Sr3Sc2O5Te (No. 123); r2SCAN meta-GGA; optical absorption threshold at 10 per micron: 4.144 eV; reflectance at 589 nm: 15.35 %; refractive index at a wavelength of 589 nm: 2.288; imaginary part of the refractive index at 589 nm: 0.000; refractive index at a wavelength of 193 nm: 2.405; imaginary part of the refractive index at 193 nm: 1.494
sodium silver gallium oxide (NaAgGa2O4) (No. 166), 1/1 SL; rMGGAC; optical absorption threshold at 10 per micron: 3.483 eV; reflectance at 589 nm: 14.19 %; refractive index at a wavelength of 589 nm: 2.208; imaginary part of the refractive index at 589 nm: 0.018; refractive index at a wavelength of 193 nm: 1.294; imaginary part of the refractive index at 193 nm: 0.620
strontium magnesium antimonide (SrMg2Sb2) (No. 139), with the lattice vectors of SrMg2Bi2; MN15-L; optical absorption threshold at 10 per micron: 1.681 eV; reflectance at 589 nm: 43.09 %; refractive index at a wavelength of 589 nm: 4.283; imaginary part of the refractive index at 589 nm: 1.482; refractive index at a wavelength of 193 nm: 0.740; imaginary part of the refractive index at 193 nm: 1.981
K2HgTe2 (I4/mmm); DFT-LDA; optical absorption threshold at 10 per micron: 2.774 eV; reflectance at 589 nm: 19.45 %; refractive index at a wavelength of 589 nm: 2.572; imaginary part of the refractive index at 589 nm: 0.109; refractive index at a wavelength of 193 nm: 1.165; imaginary part of the refractive index at 193 nm: 1.319